DFT results

I-42m Ag2BaGeS4(110) on C2/m Zn2V2O7(021) by r2SCAN+rVV10 => work of separation 0.82 J/m², shortest distance across 2.26 Å, interface dipole -0.93 eV
InGaP2(100) [P-4m2] [zincblende (110)]/CdO(100) [Fm-3m] junction by r2SCAN+rVV10 => work of separation 0.82 J/m², shortest distance across 2.20 Å, interface dipole 1.11 eV
HfSSe/ZrS2 bilayer by HSE06 with r2SCAN's spin-orbit shift => computed lower sheet's gap 1.981 eV, computed upper sheet's gap 1.411 eV
ScAl3(111) [Pm-3m]/SiO2(101) [P41212] interface by r2SCAN+rVV10 with HSE06 band edges (remark: this method failed a lab check: a barrier's change between two metals on one substrate) => electron barrier 2.38 eV, hole barrier 5.17 eV
TiSi(001) [Pnma]/BaCO3(001) [Pnma] junction by r2SCAN+rVV10 => shortest distance across 2.03 Å, interface dipole 3.19 eV
Ia-3 Lu2O3(100) on P-421m BaSe3(001) by r2SCAN+rVV10 with HSE06 band edges => valence offset (film less substrate) -1.74 eV, conduction offset (film less substrate) 2.12 eV
Pnma Co2Si(100) on R-3m YOF(01-12) by r2SCAN+rVV10 (remark: this method failed a lab check: work of separation) => work of separation 1.92 J/m²
Nb5Si3 contact on Si(100), with Sb segregated at the interface by DFT (r2SCAN) => interface energy 1.56 J/m²
BaNb4O6(001) [P4/mmm]/Si3N4(10-10) [P63/m] interface by r2SCAN+rVV10 with HSE06 band edges (remark: this method failed a lab check: a barrier's change between two metals on one substrate) => electron barrier 2.24 eV, hole barrier 3.56 eV
GaSb/InAlAs (87.5% In) interface, pseudomorphic on GaSb(001) by HSE06 + spin-orbit coupling => electron barrier from the first layer into the second -0.729 eV, hole barrier from the first layer into the second 0.588 eV, computed first layer's gap 0.589 eV, computed second layer's gap 0.448 eV
Ag2O3(110) [Fdd2]/AlAs(110) [F-43m] heterojunction by r2SCAN+rVV10 with HSE06 band edges => valence offset (film less substrate) -1.11 eV, conduction offset (film less substrate) -1.39 eV
Pd13Te3(110) [Fd-3m]/CdSe(110) [F-43m] junction by r2SCAN+rVV10 (remark: this method failed a lab check: work of separation) => work of separation 1.27 J/m²
Co(0001)–Ta2C(01−11) interface by r2SCAN+rVV10 (remark: this method failed its lab check) => work of separation 4.12 J/m², work of adhesion (at most twice the metal's surface energy) 4.12 J/m², contact angle 52 degrees
CsS(011) [Immm]/GaN(11-20) [P63mc] heterojunction by r2SCAN+rVV10 with HSE06 band edges => valence offset (film less substrate) 0.59 eV, conduction offset (film less substrate) 0.09 eV
C2/c Nb2O5(100) on P-6m2 WN(0001) by r2SCAN+rVV10 (remark: this method missed its lab check) => static permittivity of the film's bulk crystal along the normal 39.3, electronic permittivity of the film's bulk crystal along the normal 5.78
ErPt3 on GaN(000-1) by r2SCAN with HSE06 band edges (remark: this method failed its lab check; 4f levels left out) => electron barrier 1.99 eV, hole barrier 1.17 eV